DFT results

[HSE] amorphous InGaZn₄O₇ capped with amorphous Al₂O₃, Zn atom (bonded to 3 O at 1.93 to 2.10 Å and 1 N at 2.04 Å; bonded to the added N; 5.4 Å into the amorphous InGaZn4O7 from the interface) at N on O's site with added H (charge 0; 6.8 Å into the amorphous InGaZn4O7 from the interface) in a stack (remark: one small model of the interface; includes a wider rearrangement of the stack): IAO-derived net atomic charge q(Zn) in the ground state = 1.45 e